formula & space group & functional & absorptive part of the interband relative permittivity at 3 eV & absorptive part of the interband relative permittivity at 5 eV \\
\hline
Pt₂AgGe₄ & C2/m & r2SCAN & 15 & 7.0 \\